Calculated properties

formula  system  theory  remark  out-of-plane polar displacement of cations relative to anions in cation layer 2 [Å]  out-of-plane polar displacement of cations relative to anions in cation layer 3 [Å]  out-of-plane polar displacement of cations relative to anions in cation layer 4 [Å]  out-of-plane polar displacement of cations relative to anions in cation layer 5 [Å]  out-of-plane polar displacement of cations relative to anions in cation layer 6 [Å]  out-of-plane polar displacement of cations relative to anions in cation layer 7 [Å]
a shorted capacitor of polar (Pca21) Hf0.5Zr0.5O2 (001) between Ti-ended TiN(111) electrodes  8 cation planes thick, ordered alloy, rock-salt TiN strained to fit the film, abrupt single-domain model, polarization counted from cubic fluorite, polarized from bottom to top, with one added H atom between cation planes 4 and 5 from the bottom, one per 79 Å², neutral cell, planes counted from the interface that the polarization points away from  r2SCAN+rVV10  not checked against measurements; the film became distorted at an interface  0.22  0.23  0.25  0.31  0.30  0.20